DFT results

According to optB86b-vdW on r2SCAN geometries, vanadium hopping between interstitial positions in ZrB2 (zirconium boride) (No. 191) (remark: not checked against measurements; may not be converged with the cell's size) has a solution energy at the highest saddle (against bulk V) of 10.87 eV.

At the PBEsol on r2SCAN geometries level, iridium hopping between interstitial positions in Zr (zirconium) (No. 194) (remark: not checked against measurements; a lower path may be missing) shows a solution energy at the highest saddle (against bulk Ir) of 0.61 eV.